[HSE06] AlPO4 [P21], -2.4% biaxial strain in the (001) plane: calculated energy gap = 7.44 eV; vs lab value: unstrained AlPO4 (phase not stated): optical gap = 8.1 eV
[vdW-DF-cx] Al₂AsIn₂PSb₂ [#5]: calculated energy gap = 0.74 eV